Calculated properties

gaseous ZnCl(SMe) / PBE0-D3(BJ) / R(Zn-Cl), central atom-ligand 2.082 angstrom / R(Zn-S), central atom-ligand 2.133 angstrom / intrinsic atomic orbital (IAO) charge of the central Zn atom 1.25 e / QTAIM atomic charge q(Zn) at the central atom 0.96 e